With DFT (LDA), we obtain for a (11-20) slab of Al1 Ga1 N2 (space group P3m1) (7.9 Å thin film) an E_vac − E_VBM of 5.99 eV.
Calculations on a (111) slab of vacancy-ordered double perovskite cesium hexaiodostannate(IV) (13.9 Å thin film) with PBE+D3 yield an E_vac − E_VBM of 5.72 eV. Experiment gives Cs2SnI6 (Fm-3m) an ionisation energy of 5.92 eV (approximate value, X-ray photoelectron spectroscopy).
Calculations on a (100) slab of Hg3 Mg1 Te5 Zn1 (space group Imm2) (4.5 Å thin film) with DFT-PBEsol yield an E_vac − E_VBM of 5.21 eV.
With DFT-PBE, we obtain for the (100) surface of beta-Ga2O3 (space group C2/m) (6.0 Å film) an E_vac − E_VBM of 7.04 eV.